ferroelectric Pca2_1 Hf0.5Zr0.5O2(001) film sandwiched between Ti-terminated TiN(111) electrodes under short-circuit conditions, 8 cation planes thick, ordered alloy, rock-salt TiN strained to fit the film, abrupt single-domain model, polarization counted from cubic fluorite, with 1/2 O removed and 1/2 N added for each outermost cation at its top interface, polarized toward the top interface, at the interface that the polarization points toward by r2SCAN+rVV10 (remark: not checked against measurements; the film became distorted at an interface; the film reconstructed here) → 2D density of O(film)···Ti(electrode) close contacts 11.4 per nm², closest O(film)···Ti(electrode) contact 2.04 Å, mean interfacial bond length between film O and electrode Ti 2.10 Å, 2D density of N(film)···Ti(electrode) close contacts 11.4 per nm², closest N(film)···Ti(electrode) contact 2.05 Å, mean interfacial bond length between film N and electrode Ti 2.15 Å
monoclinic P21/c ZrO2 (001) sandwiched between N-terminated TiN(111) electrodes under short-circuit conditions, 8 cation planes thick, clamped to the polar phase's lattice, twofold axis a along the polar phase's long axis, rock-salt TiN strained to fit the film, abrupt single-domain model, at the narrower of its two interfaces by r2SCAN+rVV10 (remark: not checked against measurements; the film didn't stay uniform, so its phase and any polarization are only the starting ones; an electrode reconstructed; the film reconstructed here) → 2D density of O(film)···Ti(electrode) close contacts 8.8 per nm², closest O(film)···Ti(electrode) contact 1.93 Å, mean interfacial bond length between film O and electrode Ti 2.05 Å, 2D density of Zr(film)···N(electrode) close contacts 7.5 per nm², closest Zr(film)···N(electrode) contact 2.10 Å, mean interfacial bond length between film Zr and electrode N 2.41 Å